Crystal  Symmetry  Functional  Remark  Calculated band gap [eV]
PdAu2O4  Immm, no. 71  HSE  -  1.37
sodium metaborate (NaBO2)  I-42d, no. 122  HSE  -  8.18
Ba3Pb4Te5Se2  R-3m  HSE  -  1.50
Sr3Pr4O9  R3, no. 146  HSE  4f levels left out  4.74
K2Na8O5  I4/m  HSE  -  3.36
YCd4O(BO3)3  Cm, no. 8  HSE  -  3.75
KTlF4  P2/c, no. 13  DD-r²SCANH with spin-orbit coupling  -  6.86
RbPd2Tl  R-3m  r²SCAN  -  0.00
Rb2Ac2SeS3  Pm, no. 6  DD-r²SCANH with spin-orbit coupling  -  4.27
RbCoGe2O6  P-31m  HSE  -  4.76
Mg2IrH7  Fm-3m, no. 225  HSE  -  2.99
ZrSnCl6  P31c, no. 159  HSE  -  3.84
SbSO2F5  Cc, no. 9  r²SCAN+D4  -  3.93
Ba2MnFeO6  C2, no. 5  r²SCAN+U  -  0.83
Cs2CrSiN4  F-43m, no. 216  HSE  -  1.62
Na2UF8  I4/mmm, no. 139  HSE  -  4.67